{"compound": "PdPt4PbGe", "space_group": "P4/mmm, #123", "method": "DFT-r2SCAN", "calculated bandgap [eV]": 0.00}
{"compound": "CeThPoO6", "space_group": "Imm2, #44", "method": "DFT-PBEsol", "atomic volume [Å^3/atom]": 13.6}